formula & space group & case & theory & remark & result \\
\hline
Cd$_{4}$SeS$_{3}$ & Amm2, #38 & - & r2SCAN meta-GGA & - & ΔE$_{f}$ -0.8 eV per atom \\
Nb$_{2}$CN & Cmc2$_{1}$, #36 & - & HSE06 hybrid DFT & - & near-Fermi-level density of states (DOS, window half-width ≈ 0.4 eV) 0.424 states/eV per atom \\
RuNiAl$_{12}$ & Amm2, #38 & neutral Al monovacancy (next to 10 Al and 1 Ni), 42-atom supercell, referenced to the pure elements & GGA-PBEsol & - & defect formation enthalpy ΔH$_{f}$ -0.2 eV \\
Cd5Zn5S8Te2 & P1 & - & DD-r2SCANH & - & theoretical widest DOS gap near the Fermi level E$_{F}$ 1.782 eV; theoretical energy gap between occupied and unoccupied states 1.782 eV \\
Rh$_{2}$Pt & P$\bar{3}$m1, #164 & - & GGA-PBEsol & - & near-Fermi-level density of states (DOS, window half-width ≈ 0.2 eV) 1.548 states/eV per atom; Fermi-surface average of v$_{F}$ 4.228 10⁵ m/s \\
Hf$_{4}$AlP & P4/mcc, #124 & - & HISS & - & near-Fermi-level density of states (DOS, window half-width ≈ 0.4 eV) 0.375 states/eV per atom \\
ZrAgZn2 & Fm-3m & (110) surface, 6.8 Å film & r2SCAN+SOC & - & specific surface energy 1.5 J m⁻² \\
indium nitride & - & N-site Sb, on 1 of 18 sublattice sites & WC & doubtful: it includes the strain energy of another functional's geometry & substitution energy E$_{sub}$ 2.7 eV \\
silver tricyanomethanide & Ima2, #46 & Ag-site Au, on 1 of 6 sublattice sites & r2SCAN+D3(BJ) & - & substitution energy E$_{sub}$ 0.6 eV \\
CaIn$_{2}$Ir$_{4}$Sn$_{4}$(001) slab & I$\bar{4}$2m, #121 & 9.6 Å thick & r2SCAN+SOC & - & work function 4.7 eV \\
BaMgBiH(100) slab & P4/nmm, #129 & 4.7 Å thick & EV93 & - & electron affinity (EA) 1.8 eV \\
KCuCl$_{2}$ & - & (11$\bar{2}$0) thin film, ≈10-Å-thick layer with the outermost K substituted by Rb, indices in the ordered crystal's lattice basis & HSE06 hybrid DFT & - & theoretical E$_{g}$ (direct) 4.770 eV \\
tantalum phosphide & I4$_{1}$md, #109 & neutral interstitial C atom, cell size N$_{atoms}$ = 36 & r2SCAN meta-GGA & - & theoretical energy gap between occupied and unoccupied states 0.000 eV \\
Rh$_{4}$NiSi$_{2}$(10$\bar{1}$1) slab & R$\bar{3}$m, #166 & 10.3 Å thick & vdW-DF-C09 & - & work function 4.4 eV \\
Sc2Cu2Zn3 & C2/m & - & HSE06 hybrid DFT & doubtful: it includes the strain energy of another functional's geometry & ΔE$_{f}$ -0.3 eV per atom \\
BaAl$_{2}$Ti$_{2}$O$_{8}$ & P$\bar{3}$, #147 & - & rigid-ion Morse (force field) & - & volume per atom 16 A^3/atom \\